Calculated properties

## Ba8Sr23LuO32 [No. 123]
r²SCAN results
density: 5.44 g/cm3
E_hull (compound itself excluded from the hull): 63 meV per atom
cohesive energy per atom: 5.26 eV/atom
Fermi-level density of states: 0.09 per eV per atom

## DyFeCo3Ga [No. 66]
r²SCAN results
density: 8.86 g/cm3
Fermi-level density of states: 0.716 per eV per atom

## Si(SeO3)2 [P21/c]
r²SCAN+D4 results
density: 4.04 g/cm3

## Mn3FeCo4 [No. 123]
r²SCAN+rVV10 results
density: 8.34 g/cm3
E_hull (compound itself excluded from the hull): 42 meV per atom
cohesive energy per atom: 4.57 eV/atom
Fermi-level density of states: 0.62 per eV per atom

## HgCdPI [No. 51]
r²SCAN+rVV10 results
density: 6.26 g/cm3
E_hull (compound itself excluded from the hull): 33 meV per atom
cohesive energy per atom: 2.08 eV/atom

## calcium nickel nitride [No. 131]
r²SCAN results
density: 4.28 g/cm3
cohesive energy per atom: 4.60 eV/atom

## SrBe(AsO4)F [Cc]
r²SCAN+rVV10 results
density: 4.34 g/cm3
E_hull (compound itself excluded from the hull): 35 meV per atom
cohesive energy per atom: 5.28 eV/atom

## Th3Ga2 [No. 127]
r²SCAN results
density: 10.20 g/cm3
E_hull (compound itself excluded from the hull): 29 meV per atom
cohesive energy per atom: 5.16 eV/atom
Fermi-level density of states: 1.01 per eV per atom

## FeCoB2 [No. 11]
r²SCAN results
density: 7.25 g/cm3
E_hull (compound itself excluded from the hull): 39 meV per atom
cohesive energy per atom: 5.66 eV/atom
Fermi-level density of states: 0.46 per eV per atom

## BaAc5Te8 [I-4]
r²SCAN+rVV10 results
density: 7.60 g/cm3
E_hull (compound itself excluded from the hull): -16 meV per atom
cohesive energy per atom: 4.91 eV/atom
Fermi-level density of states: 0.56 per eV per atom

## CaCu5-type lanthanum pentanickel
r²SCAN results
density: 8.56 g/cm3
E_hull (compound itself excluded from the hull): -33 meV per atom
cohesive energy per atom: 4.77 eV/atom
Fermi-level density of states: 0.70 per eV per atom
experimental value: density = 8.3 g/cm³ (298 K, as-cast)

## BaMnAsF [No. 129]
r²SCAN+rVV10 results
density: 5.54 g/cm3
E_hull (compound itself excluded from the hull): -32 meV per atom
cohesive energy per atom: 4.65 eV/atom

## ScTiN2 [No. 166]
r²SCAN+rVV10 results
density: 4.90 g/cm3
cohesive energy per atom: 6.83 eV/atom
Fermi-level density of states: 0.32 per eV per atom

## BeAl2SiN4 [No. 121]
r²SCAN results
density: 3.25 g/cm3
E_hull (compound itself excluded from the hull): 50 meV per atom
cohesive energy per atom: 5.82 eV/atom

## fcc elemental thallium, no spin
r²SCAN+rVV10 results
density: 11.80 g/cm3
cohesive energy per atom: 2.34 eV/atom
Fermi-level density of states: 0.553 per eV per atom
experimental value: Tl (hcp, P63/mmc): cohesive energy = 43 kcal/mol (heat of sublimation); Tl (hex, P63/mmc): density = 11.85 g/cm³

## Ca3Pd2Zn2As4 [No. 164]
r²SCAN results
density: 5.44 g/cm3
E_hull (compound itself excluded from the hull): 21 meV per atom
cohesive energy per atom: 3.56 eV/atom
Fermi-level density of states: 0.37 per eV per atom

## PdInSb [F-43m]
r²SCAN+rVV10 results
density: 8.52 g/cm3
E_hull (compound itself excluded from the hull): 38 meV per atom
cohesive energy per atom: 3.69 eV/atom
Fermi-level density of states: 0.31 per eV per atom

## Ru2CrSi [Fm-3m]
r²SCAN results
density: 9.23 g/cm3
E_hull (compound itself excluded from the hull): -189 meV per atom
cohesive energy per atom: 5.71 eV/atom

## Hf5ZrN6 [C2/m]
r²SCAN results
density: 12.66 g/cm3
E_hull (compound itself excluded from the hull): 41 meV per atom
cohesive energy per atom: 7.41 eV/atom
Fermi-level density of states: 0.29 per eV per atom

## CaLaFeMoO6 [No. 4]
r²SCAN+U results
density: 5.81 g/cm3
E_hull (compound itself excluded from the hull): 16 meV per atom

## Ta2Pd9Ag [P4/mmm]
r²SCAN results
density: 12.90 g/cm3
E_hull (compound itself excluded from the hull): -6 meV per atom
cohesive energy per atom: 5.03 eV/atom
Fermi-level density of states: 0.21 per eV per atom

## LuYRh8B8 [P-4m2]
r²SCAN results
density: 9.39 g/cm3
E_hull (compound itself excluded from the hull): 24 meV per atom
cohesive energy per atom: 6.27 eV/atom
Fermi-level density of states: 0.45 per eV per atom

## Ba3Zn3(TeO6)(PO4)2 [P321]
r²SCAN results
density: 5.14 g/cm3
E_hull (compound itself excluded from the hull): -7 meV per atom
cohesive energy per atom: 5.01 eV/atom

## NiVTe2 [No. 53]
r²SCAN results
density: 6.56 g/cm3
E_hull (compound itself excluded from the hull): 16 meV per atom
cohesive energy per atom: 3.87 eV/atom
Fermi-level density of states: 0.18 per eV per atom

## Sr3Pt [No. 62], no spin
r²SCAN results
density: 5.01 g/cm3
cohesive energy per atom: 3.30 eV/atom
Fermi-level density of states: 0.569 per eV per atom

## CuGeAsTe [No. 160]
r²SCAN+rVV10 results
density: 5.80 g/cm3
E_hull (compound itself excluded from the hull): 49 meV per atom
cohesive energy per atom: 3.47 eV/atom
Fermi-level density of states: 0.25 per eV per atom

## La2AlGe2 [No. 15]
r²SCAN results
density: 6.08 g/cm3
E_hull (compound itself excluded from the hull): 58 meV per atom
cohesive energy per atom: 4.64 eV/atom
Fermi-level density of states: 0.49 per eV per atom

## yttrium oxyselenide [No. 164]
r²SCAN+rVV10 results
density: 5.59 g/cm3
E_hull (compound itself excluded from the hull): -94 meV per atom
cohesive energy per atom: 6.87 eV/atom

## AgCdGaTe3 [No. 9]
r²SCAN+rVV10 results
density: 5.88 g/cm3
E_hull (compound itself excluded from the hull): 15 meV per atom
cohesive energy per atom: 2.85 eV/atom

## ScHf3O [No. 221]
r²SCAN results
density: 10.79 g/cm3
E_hull (compound itself excluded from the hull): 239 meV per atom
cohesive energy per atom: 6.24 eV/atom
Fermi-level density of states: 1.06 per eV per atom

## Dy4NiRh3 [Pmmm]
r²SCAN results
density: 10.87 g/cm3
E_hull (compound itself excluded from the hull): 16 meV per atom
Fermi-level density of states: 0.49 per eV per atom

## Cu2GeSe4 [No. 121]
r²SCAN results
density: 5.42 g/cm3
E_hull (compound itself excluded from the hull): 67 meV per atom
cohesive energy per atom: 3.33 eV/atom
Fermi-level density of states: 0.80 per eV per atom